First-principles data

triclinic Mo₃O₃Cl₁₁ (space group No. 1) by r²SCAN+U+rVV10 => formation energy from the elements -1.07 eV atom⁻¹
Na3NbSe4 (space group Cmc21) by GGA-PBE => density 3.69 g/cc, energy relative to competing phases -37 meV per atom, E_coh 3.56 eV atom⁻¹